Ni3P8Ti4 (P-4m2) | SevenNet-l3i5 (machine-learned potential) | volume 13.3 Å³ per atom